## α-cristobalite SiO2(101) with 4.9 single silanols per nm², band of the Si-O stretch of O bonded to Al and Si (mixed with the Al-O stretch of O bonded to Al and Si; one mode per cell) at the reacting site after the step O-SiMe3* + Al2Me6 → O-Al2Me5* + SiMe4 (earlier: SiMe3(NMe2) binds at O-H and loses NMe2 as HNMe2), 1.6 nm² cell
rev-vdW-DF2 results
remark: such values missed their lab check in r2SCAN+rVV10; the product may have lower forms
band position (harmonic approximation): 1064 cm^-1